We ran SevenNet-0 (machine-learned potential) on Hf<sub>2</sub>CrSi<sub>2</sub> [P4/mbm] (remark: doubtful: the cell is unstable against strain in DFT) and found that its G<sub>Hill</sub> is 55.40 GPa, its E<sub>VRH</sub> is 148.7 GPa, its second-order elastic constant C<sub>11</sub> is 210.7 GPa, its second-order elastic constant C<sub>12</sub> is 122.7 GPa, its second-order elastic constant C<sub>13</sub> is 133.5 GPa and its second-order elastic constant C<sub>33</sub> is 213.4 GPa.